DFT results

* reaction AlH3(NH3)(g) + e⁻ → AlH3⁻(g) + NH3(g): PBE0-D3(BJ)//ωB97X-D3(BJ) (remark: not checked against measurements) thermodynamic threshold energy at 0 K 0.67 eV
* amorphous InGaZnO4, defect-free: r2SCAN with semicore states (remark: such values missed their lab check; a learned potential made the glass) mean size of the quadrupole coupling C_Q of ⁶⁷Zn (highest of 8 quenched samples) 25.0 MHz, scatter (1σ) of the mean size of the quadrupole coupling C_Q of ⁶⁷Zn (over 8 quenched samples) 1.6 MHz, mean size of the quadrupole coupling C_Q of ⁷¹Ga (mean over 8 quenched samples) 17.6 MHz, mean size of the quadrupole coupling C_Q of ⁷¹Ga (lowest of 8 quenched samples) 15.7 MHz, mean size of the quadrupole coupling C_Q of ⁷¹Ga (highest of 8 quenched samples) 19.5 MHz, scatter (1σ) of the mean size of the quadrupole coupling C_Q of ⁷¹Ga (over 8 quenched samples) 1.2 MHz
* interstitial C at the asymmetric 70° grain boundary (10 -6 -4 1)/(8 -6 -2 -9) in hcp Ru, site ranked 89 of 94 from the most stable by a learned potential, 0.99 solute atoms per nm²: r²SCAN minimum C-Ru distance 1.88 Å, q_Bader(C solute) -0.75 e, Voronoi volume of the carbon solute atom 9.7 Å^3
* RhAl (CsCl prototype), Σ5 (310)[001] symmetric tilt GB, Cl on Rh site, 0.84 nm² per solute atom: GGA-PBEsol (remark: not checked against measurements) change in Griffith work of interfacial separation per solute atom (Rice-Wang, negative if embrittling), solute at the energetically preferred site on either fracture surface -4.05 eV